Calculated properties

| Compound | Method | Remark | Result |
|---|---|---|---|
| cubic Fe(110)/cubic CoSi<sub>2</sub>(111) | r²SCAN+rVV10 | - | work of separation 3.91 J/m²; shortest distance across 2.22 Å; contact potential -0.46 eV |
| CuZn(110) in contact with Ti-terminated Ti<sub>5</sub>Si<sub>3</sub>(10−11) (Mn5Si3 type) | r²SCAN+rVV10 | - | work of separation 3.16 J/m²; work of adhesion (at most twice the metal's surface energy) 3.16 J/m²; contact angle 16 degrees; spacing 1.25 Å |
| B20 PdGa(100)/orthorhombic InI(010) | r²SCAN+rVV10 | this method failed a lab check: work of separation | work of separation 0.88 J/m² |
| monoclinic CuAl(11-2)/orthorhombic Nb<sub>3</sub>B<sub>4</sub>(001) | r²SCAN+rVV10 | - | work of separation 3.71 J/m²; shortest distance across 2.14 Å; contact potential 0.29 eV |
| P2/c MgWO4(11-1) on I-42d AgInTe2(001) | r²SCAN+rVV10 | - | work of separation 0.27 J/m²; shortest distance across 2.37 Å; interface dipole 0.40 eV |
| β-TeO<sub>3</sub>(11-20)/cubic Rb<sub>2</sub>TeCl<sub>6</sub>(110) | r²SCAN+rVV10 | - | work of separation 0.67 J/m²; shortest distance across 2.38 Å; interface dipole 2.69 eV |
| rhombohedral KHoS<sub>2</sub>(0001)/trigonal InSiTe<sub>3</sub>(0001) | r²SCAN+rVV10 | - | work of separation 0.27 J/m²; shortest distance across 3.62 Å; interface dipole -2.46 eV |
| rhombohedral MgAl<sub>2</sub>Se<sub>4</sub>(0001)/orthorhombic Ag<sub>2</sub>BaSnS<sub>4</sub>(010) | r²SCAN+rVV10 | - | work of separation 0.20 J/m²; shortest distance across 3.57 Å; interface dipole -0.19 eV |
| orthorhombic ZrSi(010)/orthorhombic CaZrO<sub>3</sub>(100) | r²SCAN+rVV10 | this method failed a lab check: work of separation | work of separation 1.33 J/m² |
| rhombohedral Cs<sub>2</sub>O(0001)/cubic LaAlO<sub>3</sub>(110) | r²SCAN+rVV10 | - | work of separation 0.32 J/m²; shortest distance across 3.30 Å; interface dipole -1.10 eV |
| Fm-3m PrH2(110) on Pnnm RuAs2(010) | r²SCAN+rVV10 | this method failed a lab check: work of separation | work of separation 2.09 J/m² |
| cubic PbS(110)/α-Ge<sub>3</sub>N<sub>4</sub>(10-10) | r²SCAN+rVV10 | - | work of separation 1.63 J/m²; shortest distance across 2.18 Å; interface dipole -1.29 eV |
| P63/mcm Zr5Si3(10-10) on Fm-3m MgSe(100) | r²SCAN+rVV10 | this method failed a lab check: work of separation | work of separation 1.72 J/m² |
| P42/mnm MgF2(100) on P4/nmm LaOCl(001) | r²SCAN+rVV10 | - | work of separation 0.38 J/m²; shortest distance across 2.32 Å; interface dipole 0.16 eV |
| bcc Ta(110)/α-SeO<sub>2</sub>(100) | r²SCAN+rVV10 | this method failed a lab check: work of separation | work of separation 6.58 J/m² |
| CuAu(101) in contact with ZrSi<sub>2</sub>(111) (C49 type) | r²SCAN+rVV10 | this method failed its lab check | work of separation 2.50 J/m²; work of adhesion (at most twice the metal's surface energy) 2.50 J/m²; contact angle 39 degrees |